Simulation summary

one CH4 molecule on free-standing graphene with a six-atom hole (one ring) whose 6 rim atoms each carry one H, in its physisorption well
functional: r2SCAN+rVV10
centre-of-mass height above the mid-plane of the sheet: 2.66 Å
centre-of-mass distance from the centre of the defect measured parallel to the sheet: 0.02 Å
net Bader charge on the molecule: 0.00 e
shortest distance from the molecule's H to the sheet's H: 2.47 Å
minimum H(molecule)–C(membrane) separation: 2.98 Å
longest C-H bond length in the molecule: 1.092 Å